First-principles data

Calculations on rhombohedral ordered Cs0.375Rb0.5K0.125F (space group R-3m) with r2SCAN yield an electrons per atom (filled shells, F 2p) of 5.8 and a band centre from the valence band top (filled shells, F 2p) of -0.47 eV.
With r2SCAN, we obtain for Zr5Mn (space group Cmmm) a unscreened plasma energy of free electrons of 3.52 eV, a least unscreened plasma energy over polarisations of 3.08 eV, a lowest plasmon of 9.88 eV, a sunlight absorbed by an opaque piece of 40 %, a daylight through a 10 nm film of 16 % and a width of hyperbolic range of 0.00 eV.